Computed values

crystal, symmetry, functional, remark, directionally averaged hole effective mass (harmonic mean) [m₀]
ordered Hf₀.₂₅Zr₀.₂₅Ti₀.₅O₂, Cm, DFT (PBE), doubtful: the cell may not be fully relaxed, 2.748